First-principles data

Calculations on HfTiN2Cl2 (space group P21/m) (gap: HSE06, wavelength: 450, thickness: 500) with r²SCAN+rVV10 with independent particles and HSE06's gap, where absorption reaches 1 per μm yield a threshold energy hν for an absorption coefficient of 1 per micron of 2.08 eV.
With r²SCAN, we obtain for Ge$_4$MgTc (space group I4/mcm, no. 140) a bulk modulus K of 91 GPa.
With r²SCAN, we obtain for Li$_2$MgSn (space group Fm$\bar{3}$m, no. 225) a magnetic moment of 0.00 Bohr magnetons per atom.
Calculations on I$_6$TeTl$_2$ (space group P2$_1$/c, no. 14) with PBE yield a density of 5.39 g cm⁻³, an energy above the lowest-energy combination of other phases of -18 meV per atom and an E$_{coh}$ per atom of 1.98 eV/atom.
Calculations on Cs$_2$F$_6$Zr (space group Pn$\bar{3}$m, no. 224) with PBE yield a density of 2.30 g cm⁻³, an energy above the lowest-energy combination of other phases of 76 meV per atom and an E$_{coh}$ per atom of 4.97 eV/atom.
With HSE06, we obtain for Cs2SnSe3 (space group C2/m) a calculated smallest direct band-gap energy E$_g$,dir of 2.78 eV.
With r²SCAN+rVV10, we obtain for AsMnNi (space group Pnma, no. 62) a ΔH$_f$ of -0.41 eV/atom.
With PBE, we obtain for Co$_2$FeSi (space group Fm$\bar{3}$m, no. 225) a density of 7.53 g cm⁻³, an energy above the lowest-energy combination of other phases of 7 meV per atom, an E$_{coh}$ per atom of 5.23 eV/atom and a total density of states (TDOS) at E$_F$ of 0.74 per eV per atom.
Calculations on CF$_2$LuTb (space group P3m1, no. 156) with PBEsol (remark: 4f moments left out) yield a magnetic moment of 0.00 Bohr magnetons per atom.
With r²SCAN+U, we obtain for CoCrIn$_2$O$_6$ (space group P2$_1$/c, no. 14) a maximum local moment m$_{max}$ of 2.43 μB, a saturation magnetization of 0.34 T and an energetic preference for ferromagnetism over the lowest-lying alternative ordering of 15 meV per magnetic atom.
With PBE, we obtain for Ni9As (space group P-1) a shear modulus μ of 66 GPa and an E of 176 GPa.
With r²SCAN, we obtain for AgBiCl$_6$ (space group R$\bar{3}$, no. 148) a ΔH$_f$ of -0.69 eV/atom.
Calculations on Ba2AgFeO4 (space group P4/mmm) with r²SCAN linear response, Monte Carlo yield an antiferromagnetic ordering temperature T_N from linear-response exchange parameters of 461 K.
With r²SCAN, we obtain for AgFeMn$_2$Se$_4$ (space group P$\bar{4}$2m, no. 111) an atomic volume of 24.7 Å³/atom.
Calculations on CsLiSO4 (space group P4/nbm) with HSE06 yield a calculated smallest direct band-gap energy E$_g$,dir of 7.02 eV.
Calculations on Ca$_2$Pt$_3$ (space group Cmce, no. 64) with r²SCAN yield a density of 10.49 g cm⁻³, an E$_{coh}$ per atom of 5.24 eV/atom and a total density of states (TDOS) at E$_F$ of 0.266 per eV per atom.